{"compound": "monoclinic ordered GaAl0.5In0.5AsBi", "space_group": "Pm", "method": "DFT-PBEsol", "frequency of the highest optical mode at Γ in the computed cell [1/cm]": 310.5}